Computed values

compound & case & method & remark & result \\
\hline
underdense amorphous InGaZnO$_{4}$ of density 4.75 g/cm³ & O atom (neighbours Ga at 1.89 Å (which has 4 O), Zn at 2.00 Å (2 O), Zn at 2.13 Å (4 O), In at 2.21 Å (5 O); 2.5 Å from the defect) at an O vacancy (charge 0; the missing O was bonded to 2 In and 1 Zn; nearest metals Zn at 1.6 Å, In at 1.9 Å, In at 2.5 Å, Ga at 3.0 Å and Ga at 3.5 Å), 1 eV smearing, energy calibration from the experimental ZnO peak position & r2SCAN with a full core hole & such values missed their lab check; a learned potential made the glass & onset of the O K-edge absorption (where the cross-section reaches 0.25 Mb) 531.55 eV; centroid of the O K-edge absorption (over 528 to 548 eV) 538.44 eV; peak energy of the O K-edge absorption (1st of 3 peaks) 533.6 eV; peak energy of the O K-edge absorption (2nd of 3 peaks) 538.1 eV; peak energy of the O K-edge absorption (3rd of 3 peaks) 542.5 eV \\
baddeleyite-type hafnium oxide & ($\mathrm{V_{O}}$ + $\mathrm{H_{i}}$) complex, O site with 3 Hf ligands, mean bond length 2.08 Å, net spin moment 1 μB when the charge is 0 and 0 μB when it is -1, metastable geometry at charge -1 & r2SCAN & one charge is never the lowest (negative U); from an extrapolated curve; such values missed their lab check & relaxation energy (charge -1, from the geometry of charge 0) 0.65 eV \\
a-In-Ga-Zn-O (In:Ga:Zn = 1:3:2) containing an Cl_i defect & mean value over the sites & r2SCAN + transition-state theory & a learned potential made the glass; not checked against measurements; a lower hop is often missed; one hop doesn't show how mobile it is & log10 of the lowest-barrier hop's rate per second (charge -1, Cl moves to another place, at 100 °C) -5.1; log10 of the lowest-barrier hop's rate per second (charge -1, Cl moves to another place, at 250 °C) 0.0; log10 of the lowest-barrier hop's rate per second (charge -1, Cl moves to another place, at 400 °C) 2.9 \\
SiO$_{2}$/Si(001) stack (structure 3) & Si atom (bonded to 1 O at 1.64 Å, 1 N at 1.71 Å and 2 Si at 2.29 to 2.34 Å; bonded to the added N; 2.5 Å into the Si from the interface) at a regular Si-Si bond with added NH (charge 0; 1.2 Å into the Si from the interface) in a stack & HSE06 ΔSCF & atoms' shifts narrowly missed their lab check; one small model of the interface; the frozen core made Si's shifts 12% too large in test molecules & core-level Si 2p binding-energy shift (relative to the same atom without the defect) 0.46 eV \\